Task: estimate the DFT-HSE06 result for a Tc<sub>Si</sub> center in beta-silicon nitride (P6<sub>3</sub>/m) (charge -2, spin 1/2, about C1 symmetry, nucleus: Si with 4 N at 1.65 to 1.77 Å, 3.06 Å from the atom with the most spin) (remark: the isotropic part lacks core polarization).
Answer: smallest-magnitude principal value of the ²⁹Si hyperfine tensor -37.8 MHz, ²⁹Si principal hyperfine coupling constant (intermediate in magnitude) -39.2 MHz and largest-magnitude principal value of the ²⁹Si hyperfine tensor -43.5 MHz

Q: What does DFT-HSE06 give for the C<sub>Si</sub>–Te<sub>Si</sub> center in diamond cubic silicon (Fd-3m) (charge +1, spin 1/2, about C3v symmetry, nucleus: Si with 4 Si at 2.35 to 2.36 Å, 3.35 Å from the atom with the most spin, mean of 3 alike) (remark: sensitive to the k-mesh; the isotropic part lacks core polarization)?
A: The smallest-magnitude principal value of the ²⁹Si hyperfine tensor is -23.9 MHz, the ²⁹Si principal hyperfine coupling constant (intermediate in magnitude) is -24.8 MHz and the largest-magnitude principal value of the ²⁹Si hyperfine tensor is -36.3 MHz.

Task: estimate the DFT-HSE06 result for the B<sub>Si</sub>–Be<sub>Si</sub> center in 4H-silicon carbide (4H polytype, charge 0, spin 1/2, on the hexagonal site of Si and the hexagonal site of Si, about C1 symmetry, nucleus: Si with 4 C at 1.86 to 1.93 Å, 1.86 Å from the atom with the most spin) (remark: the cell is far too small for this state; the isotropic part lacks core polarization).
Answer: smallest-magnitude principal value of the ²⁹Si hyperfine tensor 9.20 MHz, ²⁹Si principal hyperfine coupling constant (intermediate in magnitude) 11.7 MHz and largest-magnitude principal value of the ²⁹Si hyperfine tensor 12.3 MHz

Q: What does DFT-HSE06 give for N on O's site next to S on O's site in α-quartz SiO2 (P3221) (charge 0, spin 1/2, about C1 symmetry, nucleus: Si with 3 O at 1.61 to 1.62 Å and 1 N at 1.69 Å, 1.69 Å from the atom with the most spin) (remark: the isotropic part lacks core polarization)?
A: The smallest-magnitude principal value of the ²⁹Si hyperfine tensor is 33.9 MHz, the ²⁹Si principal hyperfine coupling constant (intermediate in magnitude) is 35.7 MHz and the largest-magnitude principal value of the ²⁹Si hyperfine tensor is 37.0 MHz.

Q: What does DFT-HSE06 give for the F<sub>O</sub>–N<sub>O</sub> center in hafnon (hafnium silicate) (charge -1, spin 1/2, about Cs symmetry, nucleus: Si with 1 N at 1.63 Å, 2 O at 1.65 Å and 1 Si at 2.64 Å, with the most spin) (remark: this charge is never the stable one; the isotropic part lacks core polarization)?
A: The smallest-magnitude principal value of the ²⁹Si hyperfine tensor is -479 MHz, the ²⁹Si principal hyperfine coupling constant (intermediate in magnitude) is -480 MHz and the largest-magnitude principal value of the ²⁹Si hyperfine tensor is -619 MHz.

Q: What does DFT-HSE06 give for a Ni<sub>Si</sub> center in zinc-blende GeSi (an ordered alloy, charge -1, spin 1/2, about Cs symmetry, nucleus: Si with 4 Ge at 2.40 to 2.43 Å, 3.71 Å from the atom with the most spin, mean of 2 alike) (remark: not the lowest state that a search found; not HSE06's ground state; the isotropic part lacks core polarization)?
A: The smallest-magnitude principal value of the ²⁹Si hyperfine tensor is -15.8 MHz, the ²⁹Si principal hyperfine coupling constant (intermediate in magnitude) is -17.0 MHz and the largest-magnitude principal value of the ²⁹Si hyperfine tensor is -20.3 MHz.

Q: What does DFT-HSE06 give for a vacancy of O next to a vacancy of Si in ZrSiO4 (I41/amd) (charge -1, spin 1/2, about C1 symmetry, nucleus: Si with 4 O at 1.62 to 1.63 Å, 5.49 Å from the atom with the most spin) (remark: this charge is never the stable one; the isotropic part lacks core polarization)?
A: The smallest-magnitude principal value of the ²⁹Si hyperfine tensor is -0.35 MHz, the ²⁹Si principal hyperfine coupling constant (intermediate in magnitude) is -0.39 MHz and the largest-magnitude principal value of the ²⁹Si hyperfine tensor is -0.91 MHz.

Task: estimate the DFT-HSE06 result for a Cr<sub>Si</sub> center in disilicon dinitride oxide (Cmc2<sub>1</sub>) (charge -2, spin 2, about C1 symmetry, nucleus: Si with 1 O at 1.63 Å and 3 N at 1.64 to 1.74 Å, 3.04 Å from the atom with the most spin) (remark: the isotropic part lacks core polarization).
Answer: smallest-magnitude principal value of the ²⁹Si hyperfine tensor -7.39 MHz, ²⁹Si principal hyperfine coupling constant (intermediate in magnitude) -7.95 MHz and largest-magnitude principal value of the ²⁹Si hyperfine tensor -9.51 MHz